{"formula": "monoclinic VNaFr2F6", "sg": "#12", "xc": "r²SCAN+U", "electron density of states mass [m_e]": 19, "effective density of conduction states at 300 K [per cm³]": 2.1e+21, "distance to the next conduction band of its spin [eV]": 0.14, "distance to the conduction bottom of the other spin [eV]": 1.25, "hole density of states mass [m_e]": 20, "effective density of valence states at 300 K [per cm³]": 2.2e+21}
{"formula": "cubic PuBa6O8", "sg": "#225", "xc": "r²SCAN+U", "field gradient Vzz (Ba) [×10²¹ V/m²]": 14.4, "field gradient's asymmetry (Ba)": 0.70, "quadrupole coupling size (Ba) [MHz]": 81.9, "highest NQR line (Ba) [MHz]": 44.2}
{"formula": "rhombohedral BiMgSrI", "sg": "#166", "xc": "r²SCAN+rVV10 shifted to the HSE06 gap", "refractive index at long wavelengths": 2.62, "electronic permittivity": 6.89, "refractive index at 589 nm": 3.14, "birefringence at long wavelengths": 0.081, "birefringence at 589 nm": 0.359, "onset of direct absorption at 1 per μm [eV]": 2.03}
{"formula": "orthorhombic ZnPd3La3", "sg": "#63", "xc": "DFT (r2SCAN)", "plasma frequency [eV]": 2.81, "rms Fermi velocity [×10⁵ m/s]": 3.16, "resistivity times mean free path [×10⁻¹⁶ Ω m²]": 21.7, "lowest plasma frequency [eV]": 2.21, "highest plasma frequency [eV]": 3.67, "resistivity times mean free path along best axis [×10⁻¹⁶ Ω m²]": 13.9}
{"formula": "Cu(NO3)2·6H2O", "sg": "P-1", "xc": "hybrid DFT (HSE06)", "calculated band gap [eV]": 4.53}
{"formula": "orthorhombic InBiTe", "sg": "#62", "xc": "r²SCAN+rVV10", "quadrupole coupling size (In) [MHz]": 232, "highest NQR line (In) [MHz]": 38.6, "field gradient Vzz (Te) [×10²¹ V/m²]": -14.1, "field gradient's asymmetry (Te)": 0.42}
{"formula": "orthorhombic ordered SnSe0.75S0.25", "sg": "#31", "xc": "r²SCAN+rVV10", "distance to the next valence band [eV]": 0.00}
{"formula": "tetragonal BiLaS", "sg": "#129", "xc": "r²SCAN+rVV10", "states at the Fermi level per eV per atom of its element (La 5d)": 0.11, "states at the Fermi level per eV per atom of its element (La 4f)": 0.017, "states at the Fermi level per eV per atom of its element (Bi 6s)": 0.024, "states at the Fermi level per eV per atom of its element (Bi 6p)": 0.16, "states at the Fermi level per eV per atom of its element (S 3p)": 0.007}
{"formula": "tetragonal ZnAgPO4", "sg": "#82", "xc": "r²SCAN shifted to the HSE06 gap", "refractive index at long wavelengths": 1.67, "electronic permittivity": 2.78, "refractive index at 589 nm": 1.68, "birefringence at long wavelengths": 0.013, "birefringence at 589 nm": 0.014, "Abbe number": 53}
{"formula": "Na3Ca3IO8", "sg": "R-3m", "xc": "hybrid DFT (HSE06)", "calculated least direct gap [eV]": 2.57, "calculated band gap with spin-orbit coupling [eV]": 2.56, "calculated least direct gap with spin-orbit coupling [eV]": 2.56}
{"formula": "rhombohedral Np3CrK3S8", "sg": "#166", "xc": "r²SCAN+rVV10", "volume [Å³/atom]": 26.7}
{"formula": "Y3IrPd2Sn3", "sg": "P-62m", "xc": "DFT (r2SCAN)", "interband ε2 (3 eV)": 18, "interband ε2 (5 eV)": 8.0}